Calculated properties

According to r2SCAN, gallium incorporated on the lithium sublattice (Ga_Li) in LiPd7 [#225] (1 out of 4) has a lattice constant a of 7.776 Å, a mean distance from the doped site to its 12 nearest neighbours of 2.737 Å and a change in volume per atom of 0.447 %. According to PBEsol, cubic perovskite calcium titanium oxide has a lattice constant a of 3.841 Å. When it is measured, a = 3.81 Å (E2_1 (perovskite type)). According to PBEsol, InGaAlSb3 [#44] has a lattice constant a of 4.439 Å, a lattice constant b of 4.445 Å and a lattice constant c of 18.71 Å. According to PBE, Ni2Ge [Pnma] has a lattice constant a of 5.154 Å, a lattice constant b of 3.837 Å, a lattice constant c of 7.270 Å, a density of 8.778 g/cm³, a mean distance to the nearest neighbour of 2.391 Å and a shortest distance between two atoms of 2.374 Å. At the PBE+D3(BJ) level, boron incorporated on the beryllium sublattice (B_Be) in α-beryllium iodide (x_B = 25%) shows a lattice constant a of 5.820 Å, a lattice constant b of 11.16 Å, a lattice constant c of 5.978 Å, a mean distance from the doped site to its 4 nearest neighbours of 2.390 Å and a change in volume per atom of -2.093 %. At the PBE level, CaSr3 [Pm-3m] shows a lattice constant a of 5.906 Å, a density of 2.442 g/cm³, a mean distance to the nearest neighbour of 4.176 Å and a shortest distance between two atoms of 4.176 Å. At the PBE level, Ag2Cu3Cl4Br [#160] shows a lattice constant a of 3.940 Å, a lattice constant c of 51.50 Å, a density of 4.519 g/cm³, a mean distance to the nearest neighbour of 2.415 Å and a shortest distance between two atoms of 2.311 Å. According to PBE, CaMnF4 [#140] has a lattice constant a of 5.460 Å and a lattice constant c of 10.81 Å. At the PBE level, ordered Ge0.5Sn0.5O2 [#65] shows a lattice constant a of 6.524 Å, a lattice constant b of 6.637 Å, a lattice constant c of 3.077 Å, a density of 6.365 g/cm³, a mean distance to the nearest neighbour of 1.952 Å and a shortest distance between two atoms of 1.914 Å. According to r2SCAN, ordered In0.5Ga0.5P [#156] has a lattice constant a of 4.002 Å and a lattice constant c of 6.624 Å. According to PBEsol, manganese incorporated on the silicon sublattice (Mn_Si) (site 2 of 2) in ordered Ge0.75Si0.25 [#156] (1 out of 8) has a lattice constant a of 3.964 Å, a lattice constant c of 13.06 Å, a mean distance from the doped site to its 4 nearest neighbours of 2.404 Å and a change in volume per atom of 0.218 %. At the PBEsol level, B2 CoFe [#221] shows a lattice constant a of 2.802 Å, a density of 8.662 g/cm³, a mean distance to the nearest neighbour of 2.427 Å and a shortest distance between two atoms of 2.427 Å. When CoFe (Pm-3m) is measured, a = 2.86 Å (wairauite) and the density is 8.23 g/cm³ (wairauite, calculated from X-ray cell).